Calculated properties

Al5CuW2 (P-4m2) by DFT-r2SCAN -> root-mean-square Fermi speed ⟨v_F²⟩^(1/2) 2.53 10⁵ m/s, Drude plasma frequency for E ∥ a 0.61 eV, ω_p,b 0.61 eV, plasma frequency ω_p along c 1.59 eV
Ir8Fe (I4/mmm) by DFT-r2SCAN -> root-mean-square Fermi speed ⟨v_F²⟩^(1/2) 4.12 10⁵ m/s, Drude plasma frequency for E ∥ a 5.32 eV, ω_p,b 5.32 eV, plasma frequency ω_p along c 5.40 eV
Ga2Co3La (P6/mmm) by DFT-r2SCAN -> root-mean-square Fermi speed ⟨v_F²⟩^(1/2) 1.77 10⁵ m/s, Drude plasma frequency for E ∥ a 1.71 eV, ω_p,b 1.71 eV, plasma frequency ω_p along c 2.33 eV
ThCr2Si2-type Ir2SmSi2 by DFT-r2SCAN -> root-mean-square Fermi speed ⟨v_F²⟩^(1/2) 5.57 10⁵ m/s, Drude plasma frequency for E ∥ a 3.84 eV, ω_p,b 3.84 eV, plasma frequency ω_p along c 5.50 eV
Ir7Cr3 (C2/m) by DFT-r2SCAN -> root-mean-square Fermi speed ⟨v_F²⟩^(1/2) 3.46 10⁵ m/s, Drude plasma frequency for E ∥ a 3.07 eV, ω_p,b 3.98 eV, plasma frequency ω_p along c 4.48 eV
Ni2Lu Laves phase by DFT-r2SCAN -> root-mean-square Fermi speed ⟨v_F²⟩^(1/2) 3.26 10⁵ m/s, Drude plasma frequency for E ∥ a 3.33 eV, ω_p,b 3.33 eV, plasma frequency ω_p along c 3.33 eV
L12 SnNi3 by DFT-r2SCAN -> root-mean-square Fermi speed ⟨v_F²⟩^(1/2) 1.55 10⁵ m/s, Drude plasma frequency for E ∥ a 1.74 eV, ω_p,b 1.74 eV, plasma frequency ω_p along c 1.74 eV
MnRh6In5 (Cmmm) by DFT-r2SCAN -> root-mean-square Fermi speed ⟨v_F²⟩^(1/2) 5.65 10⁵ m/s, Drude plasma frequency for E ∥ a 4.15 eV, ω_p,b 2.28 eV, plasma frequency ω_p along c 2.79 eV
D019 Ir3Mo by DFT-r2SCAN -> root-mean-square Fermi speed ⟨v_F²⟩^(1/2) 5.50 10⁵ m/s, Drude plasma frequency for E ∥ a 5.50 eV, ω_p,b 5.50 eV, plasma frequency ω_p along c 5.80 eV
C15 CaIr2 (Fd-3m) by DFT-r2SCAN -> root-mean-square Fermi speed ⟨v_F²⟩^(1/2) 4.08 10⁵ m/s, Drude plasma frequency for E ∥ a 3.76 eV, ω_p,b 3.76 eV, plasma frequency ω_p along c 3.76 eV
L21 AlNbCo2 by DFT-r2SCAN -> root-mean-square Fermi speed ⟨v_F²⟩^(1/2) 4.75 10⁵ m/s, Drude plasma frequency for E ∥ a 3.03 eV, ω_p,b 3.03 eV, plasma frequency ω_p along c 3.03 eV
Mn2Fe3Al4 (P-3m1) by DFT-r2SCAN -> root-mean-square Fermi speed ⟨v_F²⟩^(1/2) 4.95 10⁵ m/s, Drude plasma frequency for E ∥ a 5.19 eV, ω_p,b 5.19 eV, plasma frequency ω_p along c 5.14 eV
BaPdAl4 (Pmma) by DFT-r2SCAN -> root-mean-square Fermi speed ⟨v_F²⟩^(1/2) 5.95 10⁵ m/s, Drude plasma frequency for E ∥ a 2.92 eV, ω_p,b 3.37 eV, plasma frequency ω_p along c 3.69 eV
Al8CoY2 (P4/mmm) by DFT-r2SCAN -> root-mean-square Fermi speed ⟨v_F²⟩^(1/2) 6.95 10⁵ m/s, Drude plasma frequency for E ∥ a 5.16 eV, ω_p,b 5.16 eV, plasma frequency ω_p along c 2.74 eV
Zr2CuAl5 (P4/mmm) by DFT-r2SCAN -> root-mean-square Fermi speed ⟨v_F²⟩^(1/2) 7.78 10⁵ m/s, Drude plasma frequency for E ∥ a 4.83 eV, ω_p,b 4.83 eV, plasma frequency ω_p along c 5.23 eV
Ni2Si (P-62m) by DFT-r2SCAN -> root-mean-square Fermi speed ⟨v_F²⟩^(1/2) 4.68 10⁵ m/s, Drude plasma frequency for E ∥ a 3.57 eV, ω_p,b 3.57 eV, plasma frequency ω_p along c 4.80 eV
AlCu11La (C2/m) by DFT-r2SCAN -> root-mean-square Fermi speed ⟨v_F²⟩^(1/2) 5.35 10⁵ m/s, Drude plasma frequency for E ∥ a 3.53 eV, ω_p,b 4.49 eV, plasma frequency ω_p along c 4.65 eV
Al3OsEr2 (P63/mmc) by DFT-r2SCAN -> root-mean-square Fermi speed ⟨v_F²⟩^(1/2) 2.86 10⁵ m/s
ReMnIr6 (P4/mmm) by DFT-r2SCAN -> root-mean-square Fermi speed ⟨v_F²⟩^(1/2) 4.76 10⁵ m/s, Drude plasma frequency for E ∥ a 5.86 eV, ω_p,b 5.86 eV, plasma frequency ω_p along c 3.13 eV
Co7Fe3 (P4/mmm) by DFT-r2SCAN -> root-mean-square Fermi speed ⟨v_F²⟩^(1/2) 5.07 10⁵ m/s, Drude plasma frequency for E ∥ a 6.91 eV, ω_p,b 6.91 eV, plasma frequency ω_p along c 6.88 eV
GaCo2Hf2 (Immm) by DFT-r2SCAN -> root-mean-square Fermi speed ⟨v_F²⟩^(1/2) 3.98 10⁵ m/s
PuNi3-type Ir3Y by DFT-r2SCAN -> root-mean-square Fermi speed ⟨v_F²⟩^(1/2) 2.67 10⁵ m/s, Drude plasma frequency for E ∥ a 2.97 eV, ω_p,b 2.97 eV, plasma frequency ω_p along c 3.39 eV
GaNi3Mn (C2/c) by DFT-r2SCAN -> root-mean-square Fermi speed ⟨v_F²⟩^(1/2) 3.35 10⁵ m/s, Drude plasma frequency for E ∥ a 4.28 eV, ω_p,b 1.99 eV, plasma frequency ω_p along c 4.31 eV
L12 Ni3Fe by DFT-r2SCAN -> root-mean-square Fermi speed ⟨v_F²⟩^(1/2) 5.68 10⁵ m/s, Drude plasma frequency for E ∥ a 6.86 eV, ω_p,b 6.86 eV, plasma frequency ω_p along c 6.86 eV
Mo13Nb3 (Pm-3m) by DFT-r2SCAN -> root-mean-square Fermi speed ⟨v_F²⟩^(1/2) 7.75 10⁵ m/s, Drude plasma frequency for E ∥ a 6.79 eV, ω_p,b 6.79 eV, plasma frequency ω_p along c 6.79 eV
ThCr2Si2-type Co2LaSi2 by DFT-r2SCAN -> root-mean-square Fermi speed ⟨v_F²⟩^(1/2) 3.58 10⁵ m/s, Drude plasma frequency for E ∥ a 3.21 eV, ω_p,b 3.21 eV, plasma frequency ω_p along c 4.02 eV
Ni2PrSi2 (I4/mmm) by DFT-r2SCAN -> root-mean-square Fermi speed ⟨v_F²⟩^(1/2) 4.76 10⁵ m/s, Drude plasma frequency for E ∥ a 4.45 eV, ω_p,b 4.45 eV, plasma frequency ω_p along c 5.50 eV
ZrIrSn (P-62m) by DFT-r2SCAN -> root-mean-square Fermi speed ⟨v_F²⟩^(1/2) 6.41 10⁵ m/s, Drude plasma frequency for E ∥ a 0.81 eV, ω_p,b 0.81 eV, plasma frequency ω_p along c 4.75 eV
LaPrAl (P63/mmc) by DFT-r2SCAN -> root-mean-square Fermi speed ⟨v_F²⟩^(1/2) 3.23 10⁵ m/s, Drude plasma frequency for E ∥ a 2.88 eV, ω_p,b 2.88 eV, plasma frequency ω_p along c 4.06 eV
RuNi3Sc2 (P63/mmc) by DFT-r2SCAN -> root-mean-square Fermi speed ⟨v_F²⟩^(1/2) 2.26 10⁵ m/s, Drude plasma frequency for E ∥ a 3.35 eV, ω_p,b 3.35 eV, plasma frequency ω_p along c 2.83 eV
Co3Fe3Si2 (R3m) by DFT-r2SCAN -> root-mean-square Fermi speed ⟨v_F²⟩^(1/2) 7.76 10⁵ m/s, Drude plasma frequency for E ∥ a 5.34 eV, ω_p,b 5.34 eV, plasma frequency ω_p along c 4.64 eV
LaRh6GaGe3 (P-6m2) by DFT-r2SCAN -> root-mean-square Fermi speed ⟨v_F²⟩^(1/2) 3.65 10⁵ m/s, Drude plasma frequency for E ∥ a 2.66 eV, ω_p,b 2.66 eV, plasma frequency ω_p along c 3.48 eV